wurtzite-structure AlN with 29.2% of its cation sites occupied by Sc (fully relaxed, single Al34Sc14N48 SQS) was studied in DFT-r2SCAN, where its lattice constant a equals 3.242 Å and its c-axis lattice constant equals 5.019 Å.
A surface O atom (bonded to 4 Hf; 2.9 Å below the adsorbate-free surface's top heavy atom) beside intact adsorbed acetylacetone (enol) on bare monoclinic HfO2(001) (coverage 0.95 per nm²) was studied in PBEsol ΔSCF on r²SCAN+rVV10 geometries (remark: its lab check passed, but had no case like this; the surface is metastable, as it has a lower form; at best metastable, as a reacted form is lower; a bond of the surface opens), where its O 1s XPS binding energy referred to the vacuum level of the surface before adsorption and calibrated to a single measured peak equals 536.04 eV and its O 1s BE shift from the substrate signal equals -0.15 eV.
Interstitial Na in As2Se3 (space group C2/m) was studied in DFT-HSE06, where its closest sodium–selenium distance, charge state +1 equals 2.80 Å.
Within optB88-vdW//rev-vdW-DF2, CH3CCHC(CH)O(ads) on Mo(321) (remark: the same calculation in rev-vdW-DF2 missed its lab check) is found to have a reaction energy to form it from the gases CH4, H2O and H2 of 3.13 eV.
Tetrakis(dimethylamido)hafnium adsorbed on a full inhibitor layer of butylphosphonic acid (bound by BuPO3H2 + OH* → PC4H10O3* + H2O; 4.5 per nm²), less one molecule per cell, on hydroxylated ZrO2(-111) in the monoclinic phase, with 4.5 bridging OH/nm² (1.33 nm² supercell) was studied in optB88-vdW//r²SCAN+rVV10 (remark: not checked against measurements; the reference layer relaxed to a lower form), where its molecular E_ads, negative for exothermic adsorption equals -1.15 eV.
An O atom (bonded to 2 In, 1 Ga and 1 Zn; 3.20 Å from the defect) at an O vacancy holding one H (charge -1; as H on metal; the missing O was bonded to 2 In and 1 Zn; nearest metals In at 1.9 Å, Zn at 2.2 Å, In at 2.2 Å, Ga at 3.3 Å and Ga at 3.6 Å) in amorphous InGaZnO4 was studied in DFT-r2SCAN (remark: such values missed their lab check; a learned potential made the glass; it may ionize in a larger cell; metals trap two of the electrons, and in HSE06 such forms are almost never as stable as charge +1; includes a lasting rearrangement of the glass), where its ¹⁷O quadrupole coupling C_Q (eQV_zz/h) equals 2.97 MHz and its asymmetry ηQ of the quadrupole coupling tensor equals 0.69.
Within r²SCAN-D4//ωB97X-D3(BJ), cleavage of the CoHCl–Cl bond in gas-phase CoHCl2 (remark: not checked against measurements) is found to have a D_0 of 3.28 eV.
Pca2₁ ZrO2 with 3.12% Mg on cation sites, compensated by vacancies on 1.56% of O sites ((001) film, +3% biaxial strain, Zr31MgO63 SQS cell, single domain, axis 1 = long axis, axis 3 ∥ P (fluorite reference)) was studied in r²SCAN+rVV10 (remark: not checked against measurements), where its C11 equals 165 GPa, its C22 equals 329 GPa, its C33 equals 327 GPa, its C23 equals 98 GPa, its C13 equals 48 GPa and its C12 equals 29 GPa.
Within ωB97M-V/SMD//B3LYP-D4 with no outer waters, the aqueous conversion of [Ni(C4H13N3)(H2O)3]²⁺ (octahedral, triplet, ligand bound by 3 amine N) to [Ni(C4H13N3)(H2O)2]²⁺ (square pyramidal, triplet, ligand bound by 3 amine N) (balanced by liquid water; ligand, in any protonation state: diethylenetriamine) (remark: not checked against measurements) is found to have a ΔG° at 25 °C of 17.3 kJ mol⁻¹.
The reaction O-H* + Si(OH)(OtBu)3 → O-Si(OtBu)3* + H2O (Si(OH)(OtBu)3 = tris(tert-butoxy)(hydroxy)silane) on model SiOCH: methylated a-SiO2, 2.8 Si-CH3 nm⁻², 1.4 OH nm⁻² (1.45 nm² supercell) was studied in r²SCAN+rVV10 (remark: one patch of a glass that a learned potential made; the slab may have a lower form), where its dTS(H–O) of the bond formed in the reaction equals 0.99 Å, its dTS(Si–O) of the bond formed in the reaction equals 2.50 Å, its dTS(O–H) of the bond cleaved in the reaction equals 1.99 Å, its dTS(Si–O) of the bond cleaved in the reaction equals 1.76 Å and its lower limit on the imaginary-mode wavenumber at the TS equals 108 cm-1.
Within transition-state theory on rev-vdW-DF2//r²SCAN+rVV10, the reaction [C5H13O2Si]* + Ru(tmm)(CO)3 → [C5H13O2Si]Ru(tmm)(CO)2* + CO (Ru(tmm)(CO)3 = tricarbonyl(trimethylenemethane)ruthenium) at a full inhibitor layer of trimethoxy(propyl)silane (bound by Si(nPr)(OMe)3 + H* → SiC5H13O2* + CH4O; 2.0 per nm²) on amorphous TiO2 with 4.1 OH/nm² (1.46 nm² surface unit cell, gas-phase pressure of 10 Pa) (remark: not checked against measurements; an unconfirmed saddle; one patch of a glass that a learned potential made; with estimated vibrations) is found to have an Arrhenius activation energy of the reaction from the adsorbed state at 250 °C of 1.67 eV, a log10 of the first-order rate constant for reaction of the adsorbed species, in s⁻¹, at 250 °C of -3.4, a decadic logarithm of the reverse reaction rate constant, k in s⁻¹, at 250 °C of 9.9 and a log10 of the reactive sticking probability at 250 °C of -16.4.
Within DFT-r2SCAN, a vacancy on the hafnium sublattice complexed with hydrogen in an interstitial position in zircon-type HfO4Si (charge -1, C1 symmetry, local vibrational mode: the 2nd highest of 3 found about its light atoms, mainly a stretch of Si-O, in a phonon gap) (remark: its lab check passed, but had no case like this; further local modes may be missing) is found to have a harmonic vibrational wavenumber of 769 cm-1, a harmonic vibrational frequency with ¹⁸O substituted for ¹⁶O at the defect O atom of 743 cm-1 and a wavenumber ν̃ in the harmonic approximation (Si-30 replacing one Si-28 atom 1.71 Å away from the defect's O) of 762 cm-1.
the reaction CoCl2* + Zn* → CoCl* + ZnCl* on Co(0001) was studied in RPBE//rev-vdW-DF2 (remark: the saddle is only one stage's, and another may be higher; DFT didn't follow the whole path; the saddle is mainly another motion than the bond's breaking; the top lies below the separated reactants or products), where its ETS − EIS, with the reactants adsorbed separately as the initial state equals -0.04 eV.
Within DD-PBE0, vacant O site in amorphous In–Ga–Zn oxide (In:Ga:Zn = 3:1:1) (31 sampled electron trap sites, EF at the CBM) (remark: a learned potential made the glass; not checked against measurements) is found to have a fraction of sites for which q = 0 is the stable charge state of 61 % and a fraction of sites for which q = +2 is the stable charge state of 39 %.
A vacancy on the silicon sublattice complexed with oxygen in an interstitial position in 4H-CSi (4H polytype, charge -1, spin 1/2, on the hexagonal site of Si, about Cs symmetry, nucleus: C with 3 Si at 1.82 to 1.84 Å, with the most spin) was studied in r²SCAN on HSE06 geometries, where its local spin population from Voronoi analysis equals 0.658 electrons.
Within ωB97M(2)//PBE0-D3(BJ), gaseous ZrEt (remark: a ground state's spin is unsure) is found to have an energy of the quartet relative to the doublet of 12.0 kJ/mol.
gaseous ScH(vinyl)2 (name: hydridodivinylscandium) was studied in ωB97M-V without VV10//ωB97X-D3(BJ), where its μ equals 1.65 D.
Within r²SCAN-D4//ωB97X-D3(BJ), the gas-phase dissociative ionization e⁻ + MoCl2(NCMe) → MoCl(NCMe) + Cl⁺ + 2 e⁻ (NCMe: acetonitrile) (remark: not checked against measurements; a ground state's spin is unsure) is found to have a 0 K thermochemical threshold energy of 17.38 eV.
Within r²SCAN+rVV10//rev-vdW-DF2, CH3CCHC adsorbed on Al-terminated θ-CuAl2(001) (remark: the same calculation in rev-vdW-DF2 missed its lab check; the surface itself rearranges) is found to have a formation energy with CH4(g) and H2(g) as reference states of 4.83 eV.
Within DFT-r2SCAN, an O atom (neighbours Ga at 1.86 Å (which has 3 O), In at 2.13 Å (5 O), In at 2.21 Å (5 O); 1.88 Å from the defect) at an O vacancy holding one H (charge -1; as H on metal; the missing O was bonded to 3 In and 1 Ga; nearest metals Ga at 1.3 Å, In at 1.7 Å, In at 2.6 Å, In at 2.6 Å and In at 3.7 Å) in amorphous indium gallium oxide with an atomic In:Ga ratio of 3:1 (remark: not checked against measurements; a learned potential made the glass; metals trap two of the electrons, and in HSE06 such forms are almost never as stable as charge +1; without the cell's charged background, about 0.2 eV higher per unit of positive charge; with the core hole its sign may differ) is found to have an initial-state oxygen 1s core-electron binding energy minus its mean value in the film without defects of -0.27 eV and an O 1s binding energy shift without final-state effects, relative to the same atom in the absence of the defect of -0.78 eV.
perovskite LaScO3 ((001) film at -1% biaxial strain, space group P21/m, pseudocubic axes a ≤ b) was studied in r²SCAN+rVV10 (remark: not checked against measurements), where its a equals 4.001 Å, its cell parameter along the b axis equals 4.001 Å, its c lattice parameter equals 4.077 Å, its volume per f.u. equals 65.25 Å³, its mean octahedron–anion–octahedron bond angle equals 148.8 ° and its largest cell-angle deviation Δθ_max from 90° equals 1.0 °.
An O atom (bonded to 3 In; 2.96 Å from the defect) at an O vacancy holding two H (charge +2; as one H on metal and a hydroxyl; the missing O was bonded to 3 In and 1 Ga; nearest metals Ga at 1.8 Å, In at 2.3 Å, In at 2.5 Å, In at 2.5 Å and Ga at 3.6 Å) in amorphous In-Ga-Zn-O (In:Ga:Zn = 2:1:2) was studied in DFT-r2SCAN (remark: such values missed their lab check; a learned potential made the glass), where its ¹⁷O quadrupole coupling C_Q (eQV_zz/h) equals 5.50 MHz and its asymmetry ηQ of the quadrupole coupling tensor equals 0.83.
neutral loss of OH on electron ionization of gaseous BO(OH) (products: BO⁺ + OH + 2 e⁻) was studied in PBE0-D3(BJ)//ωB97X-D3(BJ) (remark: not checked against measurements), where its 0 K thermochemical threshold energy equals 19.28 eV.
The vacancy left by removing a top Mg atom (originally bonded to 5 F) and 2 F on MgF2(110) (1.58 nm² cell) was studied in HSE06-D3(BJ)//r²SCAN+rVV10 (remark: not checked against measurements), where its change in energy once the other metal atoms can change sites equals -0.99 eV.
the aqueous reaction CH3C(O)OOH + H15FSi10 (SMILES F[SiH]1[SiH]2[SiH2][SiH]3[SiH2][SiH]([SiH2]2)[SiH2][SiH]1[SiH2]3) → CH3COOH + H15FOSi10 (SMILES F[SiH]1O[SiH]2[SiH2][SiH]3[SiH2][SiH]([SiH2]2)[SiH2][SiH]1[SiH2]3) (1 mol dm⁻³ in pure water, undissociated forms, no explicit solvent) was studied in PBE0-D3(BJ)/SMD//B3LYP-D4 (remark: checked against only a few measurements), where its ΔrG(25 °C) equals -475.2 kJ mol⁻¹.
Within RPBE on r²SCAN+rVV10 geometries, lone Hf atom on a substrate-free pristine GaSe single layer (remark: the same calculation in r2SCAN+rVV10 missed its lab check; the highest hop lies on one face, not in the crossing) is found to have an energy at the penetration transition state, referenced to the free atom of -0.33 eV.
Within ωB97M-V/SMD//B3LYP-D4, the first transition state in the aqueous oxidation of the Si-H bond of Si(SiH3)(SnH3)(OH)-H (a cluster model of SiGeSn) by peracetic acid (3 further explicit waters, etchant at 1 mol/L, multistep oxidation; at this point: Si-O forms and 2 H transfers) is found to have a Wiberg bond index (WBI) for the Si-H bond to the departing group of 0.88, an intrinsic atomic orbital (IAO) charge on the Si center of 0.66 e, an intrinsic atomic orbital (IAO) charge of the departing hydrogen of -0.16 e and a Wiberg bond index of the forming Si–O bond of 0.34.
Within r²SCAN + spin-orbit coupling, NiAs-type NbS (space group P63/mmc) (r2SCAN structure) (remark: the lattice has imaginary phonons at 295 K in one or more functionals) is found to have a ballistic conductance per unit area across the (0001) plane of 0.893 ×10¹⁵ S/m², a ballistic conductance per unit area across the (10-10) plane of 0.965 ×10¹⁵ S/m², a ballistic conductance per unit area across the (11-20) plane of 0.964 ×10¹⁵ S/m² and a ballistic conductance per unit area across the (10-11) plane of 0.958 ×10¹⁵ S/m².
Hf_i in amorphous Ti37Al27C36 (relaxation started from the biggest holes in the network, averaged over sites) was studied in PBEsol on r²SCAN geometries (remark: the same calculation in r2SCAN missed its lab check; a learned potential made the glass; single hops understate the barrier to diffusion), where its minimum single-hop barrier equals 1.88 eV and its E_sol at the saddle point of the easiest hop, referenced to bulk Hf equals 1.44 eV.
the gas-phase ion-pair formation e⁻ + Sn(NMe2)4 → Sn(NMe2)3⁺ + NMe2⁻ + e⁻ was studied in ωB97M-V//ωB97X-D3(BJ) (remark: not checked against measurements), where its 0 K thermochemical threshold energy equals 8.23 eV.
Within r²SCAN-D4//ωB97X-D3(BJ), the gas-phase dissociation GeCl4(PMe3) → GeCl3(PMe3) + Cl (remark: not checked against measurements) is found to have a D_0 of 3.13 eV.
Within DLPNO-CCSD(T)/CBS//B3LYP-D4 plus ωB97M-V/SMD solvation, the aqueous cleavage of the Si-H bond of Si(SiH3)(PH2)(OH)-H (a cluster model of silicon with phosphorus) by water (3 additional explicit water molecules, pure water, associative mechanism) (remark: this method missed its lab check; in ωB97M-V/SMD it lies below a neighboring minimum, so is no barrier from that side) is found to have a Gibbs free energy of the first transition state (Si-O bond formation and 2 H transfers) relative to the separated reactants at 25 °C of 91.1 kJ mol⁻¹.